Computed values

## BaGdFe₄O₇ (I4̄, No. 82)
DFT (PBEsol) results
DOS near EF (about ±0.4 eV): 0.578 states/eV per atom
spin polarization near the Fermi level: -94.71 %
maximum site-projected spin moment: 6.830 Bohr magnetons

## AgSb2F12 (P-1), -1.6% biaxial strain in the (001) plane
DFT-LDA results
remark: doubtful: the average over energy may be far from the value at the Fermi level itself, and can even change the other way
DOS near EF (about ±0.4 eV): 0.261 states/eV per atom

## V₂Pt₂Se₅Te₃ (P3m1, No. 156)
OFR2 results
DOS near EF (about ±0.4 eV): 0.592 states/eV per atom
spin polarization near the Fermi level: 66.63 %
maximum site-projected spin moment: 1.663 Bohr magnetons

## TaNb2Ni2Al7 (Cm)
DFT-LDA results
DOS near EF (about ±0.4 eV): 0.614 states/eV per atom

## CoPdAu₂In (P3m1, No. 156), uniaxial strain ∥ [0001]: +2%, transverse dimensions constant
HSE06 hybrid DFT results
DOS near EF (about ±0.4 eV): 0.371 states/eV per atom
maximum site-projected spin moment: 2.148 Bohr magnetons
E_strain: 4.192 meV per atom
axial stress under uniaxial loading (tensile positive): 3.184 GPa

## NiCo3Si8 (Cmmm), -2.4% biaxial strain in the (001) plane, other dimensions held
r2SCAN meta-GGA results
DOS near EF (about ±0.4 eV): 0.249 states/eV per atom
E_strain: 22.00 meV per atom
average in-plane stress (tensile positive): -12.33 GPa

## Co₈Li₃ZnGe₄ (I4/mmm, No. 139)
r2SCAN meta-GGA results
DOS near EF (about ±0.4 eV): 0.471 states/eV per atom
polycrystalline shear modulus in the Voigt-Reuss-Hill approximation: 88.04 GPa
isotropic Young's modulus in the Voigt–Reuss–Hill (VRH) scheme: 217.1 GPa
single-crystal elastic constant C11: 253.0 GPa
single-crystal elastic constant C12: 120.7 GPa
single-crystal elastic constant C13: 77.81 GPa

## Sn₃Hg₃Se₂Te₄ (Cm, No. 8)
DFT-LDA results
DOS near EF (about ±0.4 eV): 0.388 states/eV per atom

## HfWMn₄ (P3̄m1, No. 164)
DFT (PBEsol) results
DOS near EF (about ±0.4 eV): 1.347 states/eV per atom
polycrystalline shear modulus in the Voigt-Reuss-Hill approximation: 89.78 GPa
isotropic Young's modulus in the Voigt–Reuss–Hill (VRH) scheme: 242.3 GPa
single-crystal elastic constant C11: 391.1 GPa
single-crystal elastic constant C12: 226.3 GPa
single-crystal elastic constant C13: 191.9 GPa

## FeWP₂ (P6₃/mmc, No. 194)
vdW-DF3-opt2 results
remark: doubtful: the average over energy may be far from the value at the Fermi level itself, and can even change the other way
DOS near EF (about ±0.4 eV): 0.708 states/eV per atom

## Ti₂Co₅NiAl₄ (I4/mmm, No. 139), uniaxial strain ∥ [001]: +1.5%, transverse dimensions constant
HISS results
remark: doubtful: the cells may differ in a second way, such as a distortion that only some of them made, so their differences needn't come from the stated change
DOS near EF (about ±0.4 eV): 0.355 states/eV per atom
E_strain: -6.972 meV per atom
axial stress under uniaxial loading (tensile positive): -1.618 GPa

## Hf₄AlC₃ (P6₃/mmc, No. 194), +1% equibiaxial strain in (112̄0)
r2SCAN meta-GGA results
DOS near EF (about ±0.4 eV): 0.211 states/eV per atom
E_strain: 3.608 meV per atom
average in-plane stress (tensile positive): 3.929 GPa

## Co3Pb2Al (I4/mmm)
EV93 results
DOS near EF (about ±0.4 eV): 0.563 states/eV per atom
spin polarization near the Fermi level: -20.09 %
maximum site-projected spin moment: 0.850 Bohr magnetons

## Hf₂TaSnS₈ (P3m1, No. 156)
r2SCAN-L results
DOS near EF (about ±0.4 eV): 0.218 states/eV per atom

## HfSn4Se7Te3 (P3m1)
HSE06 hybrid DFT results
DOS near EF (about ±0.4 eV): 0.129 states/eV per atom

## CePd₂Al₃In₅ (Cm, No. 8), +1.5% equibiaxial strain in (100)
DFT (PBEsol) results
remark: doubtful
DOS near EF (about ±0.4 eV): 0.925 states/eV per atom